DFT results

CsCd2Br5 in P21/m | r²SCAN+rVV10 | volumetric mass density: 4.84 g/cm3 | energy above the lowest-energy combination of other phases: 76 meV per atom | E_coh: 2.61 eV atom⁻¹
CaBi4O9 in P2/c | r²SCAN | volumetric mass density: 8.23 g/cm3 | energy above the lowest-energy combination of other phases: 26 meV per atom | E_coh: 4.04 eV atom⁻¹
ScInS3 in Fddd | r²SCAN | volumetric mass density: 3.79 g/cm3 | energy above the lowest-energy combination of other phases: 63 meV per atom | E_coh: 4.48 eV atom⁻¹
LaY3Sc4O12 in Pm | r²SCAN+rVV10 | volumetric mass density: 5.19 g/cm3 | energy above the lowest-energy combination of other phases: 11 meV per atom | E_coh: 7.32 eV atom⁻¹
Mg2NiIn8 in P4/mmm | r²SCAN | volumetric mass density: 6.79 g/cm3 | energy above the lowest-energy combination of other phases: 35 meV per atom | E_coh: 2.56 eV atom⁻¹ | electronic DOS g(EF): 0.41 per eV per atom
NaMn2Cl6 in C2/m | r²SCAN | volumetric mass density: 2.70 g/cm3 | energy above the lowest-energy combination of other phases: 2 meV per atom | E_coh: 3.31 eV atom⁻¹
1T-titanium ditelluride | rev-vdW-DF2 | volumetric mass density: 6.32 g/cm3 | energy above the lowest-energy combination of other phases: -29 meV per atom | electronic DOS g(EF): 0.51 per eV per atom [observed: density 6.28 g/cm³]
SrSn3Se4 in Pm | r²SCAN | volumetric mass density: 5.49 g/cm3 | energy above the lowest-energy combination of other phases: 32 meV per atom | E_coh: 3.61 eV atom⁻¹
Sc3CO2 in C2/c | r²SCAN | volumetric mass density: 4.29 g/cm3 | energy above the lowest-energy combination of other phases: -48 meV per atom | E_coh: 6.78 eV atom⁻¹ | electronic DOS g(EF): 0.22 per eV per atom
CsCl-type YIr | r²SCAN | volumetric mass density: 11.70 g/cm3 | energy above the lowest-energy combination of other phases: 0 meV per atom | E_coh: 6.48 eV atom⁻¹ | electronic DOS g(EF): 0.25 per eV per atom
ScAlO3 (scandium aluminate) in R-3 | r²SCAN | volumetric mass density: 3.97 g/cm3 | energy above the lowest-energy combination of other phases: 70 meV per atom | E_coh: 6.74 eV atom⁻¹ [observed: ScAlO3 (perovskite, Pnma): density 4.28 g/cm³]
TaV3 in Fm-3m | r²SCAN | volumetric mass density: 9.32 g/cm3 | energy above the lowest-energy combination of other phases: 120 meV per atom | E_coh: 5.48 eV atom⁻¹ | electronic DOS g(EF): 1.12 per eV per atom
YTaB4 in Pbam | r²SCAN | volumetric mass density: 7.92 g/cm3 | energy above the lowest-energy combination of other phases: 96 meV per atom | E_coh: 6.81 eV atom⁻¹ | electronic DOS g(EF): 0.13 per eV per atom
Li2SrZn2Si2 in C2/m | r²SCAN | volumetric mass density: 3.70 g/cm3 | E_coh: 2.76 eV atom⁻¹ | electronic DOS g(EF): 0.122 per eV per atom
PtAg3 in Pm-3m | r²SCAN | volumetric mass density: 12.94 g/cm3 | energy above the lowest-energy combination of other phases: 27 meV per atom | E_coh: 3.58 eV atom⁻¹ | electronic DOS g(EF): 0.30 per eV per atom
NaPrPb in Pnma | r²SCAN | volumetric mass density: 6.66 g/cm3 | energy above the lowest-energy combination of other phases: 71 meV per atom | electronic DOS g(EF): 0.11 per eV per atom
Ba2MgAs2 in Ibam | r²SCAN+rVV10 | volumetric mass density: 4.71 g/cm3 | energy above the lowest-energy combination of other phases: -21 meV per atom | E_coh: 3.75 eV atom⁻¹
monoclinic FeAsO4 in P21/c | r²SCAN | volumetric mass density: 4.30 g/cm3 | energy above the lowest-energy combination of other phases: -29 meV per atom | E_coh: 4.61 eV atom⁻¹ [observed: density 4.32 g/cm³ (monoclinic, single crystal, specific gravity)]
CrB-type nickel monoboride | r²SCAN | volumetric mass density: 7.31 g/cm3 | energy above the lowest-energy combination of other phases: 2 meV per atom | E_coh: 5.67 eV atom⁻¹ | electronic DOS g(EF): 0.26 per eV per atom [observed: density 7.13 g/cm³ (CrB type)]
Ba2Si5N8 in Pmn21 | r²SCAN | volumetric mass density: 4.63 g/cm3 | energy above the lowest-energy combination of other phases: -18 meV per atom | E_coh: 5.75 eV atom⁻¹
Hf3CdN in Cmcm | r²SCAN | volumetric mass density: 12.56 g/cm3 | energy above the lowest-energy combination of other phases: 2 meV per atom | E_coh: 5.84 eV atom⁻¹ | electronic DOS g(EF): 0.52 per eV per atom
BaGa4O7 in Pnma | r²SCAN | volumetric mass density: 5.19 g/cm3 | energy above the lowest-energy combination of other phases: 43 meV per atom | E_coh: 5.05 eV atom⁻¹
C54 titanium disilicide | r²SCAN | volumetric mass density: 4.12 g/cm3 | energy above the lowest-energy combination of other phases: 23 meV per atom | E_coh: 5.20 eV atom⁻¹ | electronic DOS g(EF): 0.35 per eV per atom [observed: density 4.08 g/cm³ (X-ray density, X-ray diffraction)]
Mo2C (dimolybdenum carbide) in I4/mcm | r²SCAN | volumetric mass density: 9.63 g/cm3 | energy above the lowest-energy combination of other phases: 356 meV per atom | E_coh: 6.06 eV atom⁻¹ | electronic DOS g(EF): 0.63 per eV per atom [observed: Mo2C (hexagonal close-packed L'3, P63/mmc): density 9.18 g/cm³ (293 K, experimental); Mo2C (β, hexagonal, P63/mmc): cohesive energy 7.18 eV per atom (atomization energy from thermochemical data at 298 K)]